Computed values

## HfO2 (amorphous, bare surface), reaction Hf(NEtMe)4 → Hf(NEtMe)3* + NEtMe* (Hf(NEtMe)4 = tetrakis(ethylmethylamido)hafnium), 1.19 nm² cell
rev-vdW-DF2//r²SCAN+rVV10 results
remark: r2SCAN+rVV10 missed its lab check on barriers; crowded by its periodic images; one patch of a glass that a learned potential made; the adsorbed molecule has a nearly broken bond
activation barrier from the adsorbed state: 0.32 eV

## methylated amorphous SiO2 (a model of SiOCH), with 2.8 Si-CH3 and 1.4 OH per nm², carrying the product of O-H* + Ru(tmm)(CO)3 → O-Ru(CO)3(tmm·H)*, reaction Ru(CO)3(tmm·H)* + H2 → Ru(CO)2(tmm·H)(H2)* + CO, 1.45 nm² cell
optB88-vdW//r²SCAN+rVV10 results
remark: not checked against measurements; a lower path may exist; one patch of a glass that a learned potential made; the precursor's own reaction is doubtful; the slab may have a lower form
activation barrier from the adsorbed state: 1.56 eV
ETS relative to the separated reactants: 1.47 eV

## buckled-dimer p(2×2) phase of the clean Si0.5Ge0.5 (100) face, reaction Si2H6 → SiH3* + SiH3*, 1.22 nm² cell
optB88-vdW//r²SCAN+rVV10 results
remark: r2SCAN+rVV10 missed its lab check on barriers; a lower path may exist; one random arrangement of the alloy
activation barrier from the adsorbed state: 0.85 eV
ETS relative to the separated reactants: 0.24 eV

## otherwise clean Si(001)-2×1, reaction AlCl2* → AlCl* + Cl* (decomposition of an adsorbed fragment; the group's Cl moves to a surface Si atom that is two bonds from its site, and its Al atom bonds to a surface Si atom that is three or more bonds from its site) at the two atoms of one dimer (Si-AlCl2 and Si-Cl), 2.36 nm² cell
rev-vdW-DF2//r²SCAN+rVV10 results
remark: r2SCAN+rVV10 missed its lab check on barriers; the saddle may be that of another motion; the surface rearranged as it relaxed
activation energy from an intermediate: 0.33 eV
reverse barrier from an intermediate: 0.34 eV
maximum uphill energy along the reaction pathway, from any state to any later one: 0.33 eV

## Ge(100)-(2×1), with one H on each dimer atom, etch step (*Ge)2(*GeH)GeH + HF(g) + H2O(g) → (*Ge)2(*GeH)GeF + H2(g) + H2O(g) (HF replacing H, with H2O as the proton's relay), 1.28 nm² cell
HSE06-D3(BJ)//r²SCAN+rVV10 results
remark: r2SCAN+rVV10 missed its lab check on barriers
activation energy from the adsorbed state: 1.60 eV
TS energy relative to isolated reactants: 0.88 eV
reverse barrier from the adsorbed products: 1.57 eV

## NH2/NH-terminated amorphous Si3N4 (4.3 NH2/nm², 4.3 NH/nm²), reaction N-H* + CoCp2 → N-Co(C5H5)* + CpH (CoCp2 = bis(cyclopentadienyl)cobalt), 1.16 nm² cell
rev-vdW-DF2//r²SCAN+rVV10 results
remark: r2SCAN+rVV10 missed its lab check on barriers; a lower path may exist; a spin crossing wasn't calculated; its edge-sharing tetrahedra may be unusually reactive; one patch of a glass that a learned potential made; the slab has a lower form
activation barrier from the adsorbed state: 1.43 eV
ETS relative to the separated reactants: 0.80 eV

## hydroxylated rutile SnO2(110), with 4.7 terminal OH and 4.7 bridging OH per nm², reaction O-H* + ZnCl2 → O-ZnCl* + HCl (first ligand exchange), 1.29 nm² cell
HSE06-D3(BJ)//r²SCAN+rVV10 results
remark: r2SCAN+rVV10 missed its lab check on barriers; a higher saddle may lie on the way; sensitive to the slab's thickness
activation energy from the adsorbed state: 1.24 eV
ETS relative to separated reactants: -0.46 eV
reverse barrier from the adsorbed products: 0.22 eV
energetic span δE, max(Ej − Ei) with state j after state i, desorption included: 1.53 eV

## TiN (100), bare, reaction RuCp2 → C10H9Ru* + H* (by C-H scission, with the H going to the surface's N; RuCp2 = bis(cyclopentadienyl)ruthenium), 1.16 nm² cell
r²SCAN+rVV10 results
remark: this method missed its lab check on barriers
activation barrier from the adsorbed state: 1.00 eV
ETS relative to the separated reactants: 0.24 eV